Simulation summary

Compound, Space group, experiment, Functional, Remark, Result
Nd2Ti2O7, P21, -, B3LYP, 4f levels left out, theoretical electronic band gap 4.97 eV
chalcopyrite AgAlSe2, -, "a = 5.968, c = 10.77 Å (chalcopyrite, 298 K)", rev-vdW-DF2, -, unit-cell parameter a 5.997 Å; c 11.012 Å
sillenite-type Bi12SiO20, -, -, "HSE06, corrected for spin-orbit coupling", -, theoretical smallest valence-to-conduction band separation at the same k-point 3.51 eV
Tl2Hg3S4, C2/c, -, optB88-vdW, -, unit-cell parameter a 11.781 Å; unit-cell edge length b 6.790 Å; c 13.320 Å; lattice angle β 114.75 deg